First-principles data

Calculations on the etch step (*Si)(*SiH)2SiH + H2O(g) → (*SiH)2SiH(OH) + *SiH (H2O breaking the Si-Si back bond) on H-Si(110) surface with each top Si atom singly terminated (supercell cross-section 1.25 nm²) with rev-vdW-DF2//r2SCAN+rVV10 (remark: not checked against measurements) yield a reactant adsorption energy (negative if bound) of -0.13 eV and a relative energy of the product (separated reactants = 0) of -0.16 eV.